First-principles data

GGA-PBE predicts that AuIn (space group Pm-3m) has a DOS within ~0.2 eV of EF of 0.424 states/eV per atom and a total energy with respect to the P4/mmm structure of 14.25 meV atom⁻¹.
WC gives WAlN2 (space group Pmm2) a DOS within ~0.2 eV of EF of 0.232 states/eV per atom and a ⟨vF⟩ of 5.378 10⁵ m/s.
optB88-vdW predicts that ThCu2Si2 (space group P4/nmm) has a DOS within ~0.2 eV of EF of 0.284 states/eV per atom.
SCAN predicts that fcc W has a DOS within ~0.2 eV of EF of 1.147 states/eV per atom and a ⟨vF⟩ of 5.220 10⁵ m/s.
GGA-PBEsol predicts that V2O5 (space group I4/mmm) (on the lattice of Ta2O5) has a DOS within ~0.2 eV of EF of 0.375 states/eV per atom and a maximum local spin moment of 0.203 μ_B.
PW91 gives TaNbS5 (space group Pm) a DOS within ~0.2 eV of EF of 0.594 states/eV per atom.
rVV10 predicts that AlBNP (space group P3m1) (on the lattice of AlBNAs) has a DOS within ~0.2 eV of EF of 0.226 states/eV per atom.
GGA-PBE gives TaRuCo2 (space group P4/mmm) (+3% shear strain between [001] and [110]) a DOS within ~0.2 eV of EF of 1.085 states/eV per atom, a ⟨vF⟩ of 3.099 10⁵ m/s, a strain energy of 6.260 meV atom⁻¹ and a shearing stress of 5.182 GPa.
r²SCAN predicts that HfZr2TiSi4 (space group Pmm2) (at 9 GPa) (remark: doubtful: the cell's symmetry or starting geometry may have kept it from a lower structure) has a DOS within ~0.2 eV of EF of 0.431 states/eV per atom.
RPBE predicts that Ir2B3 (space group C2/m) (-0.75% uniaxial strain along [001]) has a DOS within ~0.2 eV of EF of 0.303 states/eV per atom.
GGA-PBE gives Ni4GeSi3 (space group R3) (+1% biaxial strain in the (0001) plane) a DOS within ~0.2 eV of EF of 0.364 states/eV per atom, a strain energy of 1.642 meV atom⁻¹ and a ⟨σ∥⟩ (tension positive) of 2.232 GPa.
r²SCAN gives a two-dimensional structure of Nb2CS2 (+3% uniaxial strain along a shortest lattice vector) a DOS within ~0.2 eV of EF of 0.287 states/eV per atom.